DFT (r2SCAN) run on diffusion of the Al vacancy along the coincidence interface of RuAl(110) with Si-terminated 3C-SiC(111), coincidence-site match of 13:20 surface cells, θ = 16.1°, SiC strain 0.8%, -1.3% (remark: this method missed its lab check; an idealized interface) finished: ΔE_m ([001]) = 2.79 eV, ΔE_m ([1-10]) = 2.79 eV
LDA on r2SCAN geometries run on ZrC (Fm-3m), shear displacement of 1/2[110] across the (001) slip plane (remark: not checked against measurements) finished: unstable stacking fault energy γ_usf with relaxation only normal to the slip plane = 3059 mJ/m²
TASK run on Si dangling bond back-bonded to one Ge, one O and one Si near the interface of HfO2/SiO2 on Si0.5Ge0.5(001) pseudomorphically strained to Si, Si0.5Ge0.5 side of interface 4, the lower (001) face of Si0.5Ge0.5 against SiO2, 0.4 Å in (remark: one site in one model; the same calculation in HSE06 failed its lab check on Si and SiC) finished: 0/-1 CTL relative to the Si0.5Ge0.5 VBM = 0.29 eV
r2SCAN+rVV10 run on Fe4 cluster adsorbed on the clean (-111) surface of monoclinic HfO2, most stable cluster geometry obtained, surface reaction not included (remark: this method missed its lab check) finished: per-atom energy with the bulk metal as zero = 1.87 eV, cohesive energy per atom of the adsorbed cluster, including its bonding to the surface, vs. free atoms (positive = bound) = 3.01 eV, energy required to break up into separate 2- and 2-atom clusters on the surface = 1.75 eV
DFT (r2SCAN) run on MgO (Fm-3m), Cl on O's site, charge +1 (remark: such values missed their lab check) finished: initial-state chemical shift of the O 1s binding energy with respect to the defect-free host, averaged over 9 atoms located 3.0 Å from the center of the defect = 0.47 eV, initial-state chemical shift of the O 1s binding energy with respect to the defect-free host, averaged over 2 atoms located 4.3 Å from the center of the defect = 0.48 eV
CCSD(T)//ωB97X-D3(BJ) run on the gas-phase ion-pair formation e⁻ + ZrCl2Br → ZrCl2⁺ + Br⁻ + e⁻ (remark: not checked against measurements) finished: thermochemical reaction threshold ΔE(0 K) = 8.60 eV
r2SCAN+rVV10 run on wurtzite AlN with Ca on 8.33% of the cation sites and Si on 8.33% of the cation sites, (0001) film at -3% biaxial strain, one quasi-random Al40Ca4Si4N48 cell finished: mean BEC of N perpendicular to c = -2.56 e, mean Z*_zz of N (z ∥ c) = -2.70 e
r2SCAN+rVV10 with HSE06 band edges run on Ge4Se3S (P-1), Cu on Ge's site, an ordered alloy, on the 2i site with 1 S + 2 Se neighbours at a mean 2.53 Å, in the growth that favours it most, with chemical potentials relative to the elements of -0.37 eV for Cu and 0 eV for Ge (remark: not checked against measurements) finished: energy of formation for net charge 0 with the electron chemical potential at the VBM = 1.18 eV, energy of formation for net charge -1 with the electron chemical potential at the VBM = 1.24 eV, energy of formation for net charge -2 with the electron chemical potential at the VBM = 3.30 eV, energy of formation for net charge -3 with the electron chemical potential at the VBM = 4.05 eV, E_form (E_F at midgap) = 0.51 eV